DFT results

BiS<sub>3</sub>Sb (No. 11) | r2SCAN meta-GGA (remark: without LO-TO splitting) | highest zone-center phonon frequency 321 cm-1
GeSe<sub>3</sub>Sn<sub>2</sub> (No. 156), (11-20) biaxial strain, ε<sub>∥</sub> = +1.6%, ε<sub>⊥</sub> = 0 | r2SCAN meta-GGA (remark: without LO-TO splitting) | highest zone-center phonon frequency 184 cm-1
LaScSi (No. 139) | r2SCAN meta-GGA (remark: without LO-TO splitting) | highest zone-center phonon frequency 261 cm-1
tetragonal NbO<sub>4</sub>Y, +2.4% (001) biaxial strain | DFT (PBEsol) (remark: without LO-TO splitting) | highest zone-center phonon frequency 769 cm-1; vs measured: unstrained NbO4Y (M fergusonite (monoclinic), C2/c): highest zone-centre phonon 815 cm⁻¹ (powder, Raman-active modes only, Raman spectroscopy)